Computed values

3C-SiC, Ru on the C site, charge state q = 0; PBEsol (remark: from a small supercell, whose images affect the defect strongly); on-site force constant of Ru (in any direction): 25.6 eV/Å²